formula	symmetry	theory	density of states N(E) averaged over approximately EF ± 0.4 eV [states/eV per atom]
TaNb6WC4	P3m1	optB88-vdW	0.461